First-principles data

[HSE06] HfNF [R-3m]: B0 = 189 GPa
[SevenNet-0 (machine-learned potential)] In3Al4As4Bi3 [R3m]: B0 = 42 GPa